Computed values

4H-SiC (space group P63mc), F on C's site next to N on C's site, 4H polytype, charge +1, spin 1/2, on the hexagonal site of C and the quasi-cubic site of C, about C1 symmetry, nucleus: N with 4 Si at 1.83 to 1.94 Å, part of the defect, 3.95 Å from the atom with the most spin / r2SCAN on HSE06 geometries (remark: this charge is never the stable one) / quadrupole coupling eQVzz/h of ¹⁴N -1.12 MHz / net spin on the atom (in its Voronoi cell) 0.002 electrons